At the PBEsol level, Al$_{2}$Ga [C2/c, no. 15] (at p = 4 GPa) shows an average DOS within approximately ±0.2 eV of the Fermi level of 0.369 states/eV per atom.